Calculations on the neutral V$_{Ag}$ defect (next to 8 Ag and 4 Al) in Ag$_6$InAl (P4/mmm, #123) (32-atom supercell, referenced to the pure elements) with r2SCAN yield a ΔE$_f$ of 0.71 eV.